Calculated properties

HfZrO4 (space group Pc), C on O's site next to Y on Zr's site, an ordered alloy, in its lowest form at each charge; r²SCAN (remark: not checked against measurements); relaxation volume (charge +2, Fermi level at the valence band top): 12.2 Å³; relaxation volume (charge +2, Fermi level at the conduction band bottom): 16.3 Å³
clean Co(0001), C atom (bonded to 2 H and 2 C; one of 2 alike) of intact adsorbed BuSH, coverage 1.19 × 10¹⁴ cm⁻²; RPBE ΔSCF on r2SCAN+rVV10 geometries (remark: its lab check passed, but had no case like this; at best metastable, as a reacted form is lower; the hole is probably overscreened in this small cell); core-level C 1s binding energy (from the Fermi level, calibrated to one measured line): 285.07 eV
monoclinic hafnium oxide, lithium–nitrogen defect pair (Li_i–N_O), charge -1, spin 1/2, on the O site with 4 Hf at a mean 2.20 Å, about C1 symmetry, nucleus: Hf with 6 O at 2.07 to 2.30 Å, 1 N at 2.16 Å and 1 Li at 2.68 Å, 3.34 Å from the atom with the most spin; r2SCAN on HSE06 geometries (remark: hardly checked against measurements for such a metal; this charge is never the stable one; the orbital term is left out, and may be large; the isotropic part lacks core polarization); isotropic ¹⁷⁷Hf hyperfine coupling a: -15.6 MHz; axial ¹⁷⁷Hf hyperfine coupling b (A∥ = a + 2b): 4.16 MHz
zinc-blende gallium arsenide, silicon–arsenic defect pair (Si_Ga–As_Ga), charge +1, atom: As with 4 As at 2.53 to 2.73 Å, part of the defect; r²SCAN; Bader charge of As (ground state): 0.21 e; change in the Bader charge of As (from the perfect crystal): 0.88 e
hafnium carbide (HfC) (space group Fm-3m, #225), vacancy-assisted gallium migration, C-substitutional, in a pair with V_C, rich limits at Δμi = 0 or zero vacancy formation energy, whichever is reached first, without other compounds; PBEsol on r2SCAN geometries (remark: the same calculation in r2SCAN missed its lab check; diffusion in real samples may be far faster); activation energy of diffusion with equilibrium vacancies (Hf-rich): 3.12 eV; activation energy of diffusion with equilibrium vacancies (C-rich): 4.34 eV
Ga-Zn-O in the amorphous phase (Ga:Zn at. ratio 1:5), O atom (bonded to 1 Ga and 3 Zn; 3.04 Å from the defect) at an O vacancy (charge +2; the missing O was bonded to 4 Zn; nearest metals Zn at 1.9 Å, Zn at 2.0 Å, Zn at 2.3 Å, Zn at 2.4 Å and Ga at 2.9 Å); HSE06 on r2SCAN geometries (remark: such values missed their lab check; a learned potential made the glass); quadrupole coupling C_Q of ¹⁷O: 3.54 MHz
interstitial H near the interface of ZrO2/SiO2 on Si(001), 0.4 Å into the amorphous ZrO2 from interface 2, the first interface of SiO2 with ZrO2, bonded to 1 O at charge +1, bonded to 2 Zr at charge -1, Fermi level at the VBM of Si, against H2 molecules; HISS (remark: one site in one model; its depth differs with its charge; not checked against measurements); formation energy (charge -1): 0.94 eV
β-Si3N4(10-10) with 4.5 NH2 and 4.5 NH per nm², etch step (*N)3SiF + HF(g) + H2O(g) → (*N)2SiF2 + *NH + H2O(g) (HF breaking the Si-N back bond, with H2O as the proton's relay), 1.32 nm² cell; r2SCAN+rVV10 (remark: not checked against measurements); reaction energy (from the separated reactants to the separated products): -0.47 eV; reaction energy (from the separated reactants to the separated products, at the best site found): -0.69 eV
Ga-Zn-O in the amorphous phase (Ga:Zn at. ratio 1:2), O atom (bonded to 4 Zn; 3.27 Å from the defect) at interstitial H (charge +1; as a hydroxyl; nearest metals Zn at 2.4 Å, Zn at 2.4 Å, Zn at 2.4 Å, Ga at 2.6 Å and Zn at 2.8 Å); r²SCAN (remark: not checked against measurements; a learned potential made the glass; includes a lasting rearrangement of the glass; without the cell's charged background, about 0.2 eV higher per unit of positive charge; with the core hole its sign may differ); initial-state O 1s binding-energy shift (relative to its element's mean in the defect-free film): -0.27 eV; initial-state O 1s binding-energy shift (relative to the same atom without the defect): 0.16 eV
amorphous In-Ga-Zn-O (In:Ga:Zn = 2:1:3), Zn atom (bonded to 4 O; to 5 O without the defect; 3.95 Å from the defect) at an O vacancy holding one H (charge +1; as H on metal; the missing O was bonded to 1 Ga and 3 Zn; nearest metals Zn at 1.8 Å, Zn at 2.0 Å, Zn at 2.3 Å, Ga at 2.9 Å and Zn at 3.4 Å); LAK on r2SCAN geometries (remark: such values missed their lab check; a learned potential made the glass); quadrupole coupling C_Q of ⁶⁷Zn: 27.1 MHz
beta-Ga2O3 (space group C2/m), Re on Ga's site, on the Ga site with 6 O neighbours at a mean 2.00 Å, net spin 2 μB at charge +2 and 3 μB at charge +1; r²SCAN (remark: this method missed its lab check); transition level above valence band (+2/+1): 1.13 eV; transition level below conduction band (+2/+1): 1.89 eV
gas-phase dissociative electron attachment e⁻ + SiCl3(NHtBu) → SiCl3⁻ + NHtBu; CCSD(T)//ωB97X-D3(BJ) (remark: not checked against measurements); thermochemical threshold energy at 0 K: 1.63 eV
rhombohedral lanthanum aluminate (space group R-3c, #167), vacancy–nitrogen defect pair (Vac_O–N_O), most stable geometry for each charge state; DD-r2SCAN (remark: rough, as the host's stress is far from linear; not checked against measurements); relaxation volume (charge +1, Fermi level at the valence band top): 1.5 Å³; relaxation volume (charge +1, Fermi level at the conduction band bottom): 0.1 Å³; slope of the formation energy with tensile biaxial strain in the (001) plane (charge +1, Fermi level at the valence band top): 4 meV/%; slope of the formation energy with tensile strain under uniaxial stress along [100] (charge +1, Fermi level at the valence band top, minimum over orientations): -64 meV/%; slope of the formation energy with tensile strain under uniaxial stress along [100] (charge +1, Fermi level at the valence band top, maximum over orientations): 43 meV/%
thermally activated ALD of MoSi2 on the silicon-terminated (10-11) plane of its hexagonal form, dosing Mo(PF3)6 and then SiH2I2, doses: 10 Pa for 2 s then 100 Pa for 10 s, with 5 s purges; a mean-field microkinetic model on r2SCAN+rVV10//rev-vdW-DF2 (worse than guessing on published processes) (remark: this model missed its lab check; saturation is unsure, as dense layers rebuild the surface; no growth of MoSi2; that may be false, as this functional puts deposition too far uphill); net Mo growth per cycle (400 °C): 0.00 atoms/nm²; net Si growth per cycle (400 °C): 0.00 atoms/nm²
(101)-oriented α-cristobalite SiO2 with 4.9 single surface silanol groups per square nanometer, etch step (*NH)2(*O)SiF + HF(g) + HF(g) → (*NH)2SiF2 + *OH + HF(g) (HF breaking the Si-O back bond, with a second HF as the proton's relay; NH in place of two of the site's O neighbours), computational cell spanning 1.63 nm² in the surface plane; HSE06-D3(BJ)//r2SCAN+rVV10 (remark: r2SCAN+rVV10 missed its lab check on barriers; a higher saddle may lie on the way; the saddle covers only a later part of the step); activation barrier (from the adsorbed state): 2.09 eV; transition-state energy (relative to the separated reactants): 0.78 eV
bare Mo(110), band of the wag of NH2 bonded to two Mo (mixed with the twist of NH2 bonded to two Mo; the lower in wavenumber of 2 such; one mode per cell) at the reacting site after the step N2H4 → NH2* + NH2* (N2H4 dissociates at its N-N bond), 1.1 nm² cell; rev-vdW-DF2 (remark: not checked against measurements; the product may have lower forms); infrared intensity (per cell, field normal to the surface): 0.0 km/mol
clean amorphous InGaZnO4, C atom (in a molecule with no bond to the surface; bonded to 3 H and Si; C-Si 1.86 Å; one of 3 alike) of intact adsorbed SiMe4, coverage 0.86 × 10¹⁴ cm⁻²; PBEsol ΔSCF on r2SCAN+rVV10 geometries (remark: its lab check passed, but had no case like this; one small patch, and a learned potential made the glass); core-level C 1s binding energy (from the vacuum level of the adsorbate-free surface, calibrated to one measured line): 290.12 eV
clean amorphous Al2O3, Cl atom (bonded to Si, and to Al of the surface) of intact adsorbed SiMe3Cl, coverage 0.90 × 10¹⁴ cm⁻²; HSE06 ΔSCF on r2SCAN+rVV10 geometries (remark: not checked against measurements; one small patch, and a learned potential made the glass; at best metastable, as a reacted form is lower); core-level Cl 2p3/2 binding-energy shift (relative to Cl bonded to Si in gaseous SiMe3Cl): 1.06 eV
the gas-phase dissociative ionization e⁻ + MoFCl5 → MoFCl4⁺ + Cl + 2 e⁻; CCSD(T)//ωB97X-D3(BJ) (remark: not checked against measurements; some of this molecule's thresholds have a large triples correction); thermochemical threshold energy at 0 K: 10.60 eV
wurtzite zinc oxide, cobalt atom occupying a zinc lattice site, charge q = 0, 2S = 3; HSE; distance from Co to O (the 3 nearest O): 1.98 Å; stretching force constant between Co and O (the 3 nearest O): 6.0 eV/Å²; distance from Co to O (the 4th nearest O): 2.00 Å; stretching force constant between Co and O (the 4th nearest O): 5.7 eV/Å²
the aqueous cleavage of the Sn-O bond of Sn(OH)3-OSn(OH)3 (a cluster model of SnO2) by HF2⁻, 3 further explicit waters, etchant at 1 mol/L, a path on which the metal first binds the new group; LC-ωPBE-D3(BJ)/SMD//B3LYP-D4 (remark: this method missed its lab check; includes the metal's uptake of water; the metal may hold too few waters; forms with a further bridge, which can be much lower, were left out); Gibbs energy of the product complex relative to the separated reactants (25 °C): -127.0 kJ/mol
monoclinic ZrO2 (space group P21/c), Sc on Zr's site next to Ta on Zr's site, charge -1, spin 1/2, about C1 symmetry, nucleus: Zr with 7 O at 2.06 to 2.26 Å, 3.47 Å from the atom with the most spin; r2SCAN on HSE06 geometries (remark: hardly checked against measurements for such a metal; the isotropic part lacks core polarization; in a test radical the isotropic part was over 25% off the all-electron value); axial ⁹¹Zr hyperfine coupling b (A∥ = a + 2b): -0.83 MHz
layered hexagonal phase of AlN containing gallium at 8.33% and lutetium at 8.33% of the cation sites, constrained to stay flat, cell and ions relaxed to zero stress, single Al40Ga4Lu4N48 SQS cell; r2SCAN+rVV10 (remark: not checked against measurements); lattice constant a: 3.346 Å; lattice constant c: 4.243 Å
In-Zn-O in the amorphous phase (In:Zn at. ratio 5:1), In atom (bonded to 6 O at 2.15 to 2.28 Å), undefected host, quenched structure no. 4; LAK on r2SCAN geometries (remark: such values missed their lab check, which had only other elements; a learned potential made the glass); quadrupole coupling C_Q of ¹¹⁵In: -70 MHz